Computed values

PBEsol predicts that a Bi atom occupying a Ni lattice site (Bi$_{Ni}$) in NiPdGe (P4/nmm) (1 in every 8 substituted) has a density of states within about 0.4 eV of the Fermi level of 0.468 states/eV per atom.

PBEsol gives the CaLiSb(001) surface (Pnma) (8.2 Å thick film) an electron affinity of 1.99 eV.

r2SCAN gives Mg$_5$SrSe$_6$ (C2/m) a calculated band gap of 2.84 eV.

HSE06 predicts that a neutral Ga vacancy (site 4 of 6) in Ga6PAs4Sb (Pmm2) (24-atom cell, from the pure elements) (remark: doubtful: it includes the strain energy of another functional's geometry) has a formation energy of 4.01 eV.

HSE06 predicts that SnHgCuAgS$_4$ (I$\bar{4}$) has a calculated widest gap near the Fermi level of 0.746 eV and a calculated gap between filled and empty levels of 0.746 eV.

LDA gives Rb$_2$TeBr$_2$Cl$_2$I$_2$ (C2/m) a volume of 31.5 Å³ per atom.

HSE06 predicts that In$_3$RhIr$_2$TiZr$_2$ (Amm2) has an energy of mixing from Zr3Ir2RhIn3 and Ti3Ir2RhIn3 in the P-62m structure of 13.70 meV/atom.

r²SCAN+rVV10 predicts that a Fe atom occupying a Si lattice site (Fe$_{Si}$) in Mn5Si3-type Zr$_5$Si$_3$ (P6$_3$/mcm) (1 in every 12 substituted) (remark: doubtful: it includes the strain energy of another functional's geometry) has a substitution energy of 3.01 eV.

PET-MAD-S 1.6 (machine-learned potential) predicts that the Sn$_2$Ta(100) surface (Fddd) (5.6 Å thick film) has a surface energy of 1.11 J/m².

r²SCAN+SOC gives Te substituting for Se in rock-salt ScSe (Fm-3m) (1 in 16) a density of states within about 0.4 eV of the Fermi level of 0.628 states/eV per atom.

LDA predicts that Zn$_2$PdBa (Cmcm) (remark: doubtful: it includes the strain energy of another functional's geometry) has a formation energy of -0.42 eV per atom.

MEAM (force field) predicts that CoFeMn$_2$ (Cm) has a volume of 11.7 Å³ per atom.

PBEsol gives a Sc atom occupying a vanadium lattice site (Sc$_{V}$) in pyrochlore V$_2$Y$_2$O$_7$ (1 in every 8 substituted) a density of states within about 0.4 eV of the Fermi level of 0.377 states/eV per atom, a spin polarisation near the Fermi level of 94.56 %, a net spin moment of the cell of 6 μB and a largest spin moment on one atom of 0.892 μB.

r2SCAN gives Mg substituting for Au in Na3AuO2 (P42/mnm) (1 in 8) a substitution energy of -0.80 eV.

PBEsol gives a Co atom occupying an Al lattice site (Co$_{Al}$) in Al$_2$Ag$_2$Se$_3$Te (C2) (with 12.5% cobalt) (remark: doubtful: the moment doesn't fit the electron count, so bands are partly filled on this k-mesh) a net spin moment of the cell of 2.66 μB and a largest spin moment on one atom of 1.845 μB.

r2SCAN gives a neutral Au self-interstitial (Au$_{i}$) in AuZrGe$_2$ (C2/m) (32-atom supercell, referenced to the pure elements) a formation energy of 1.51 eV.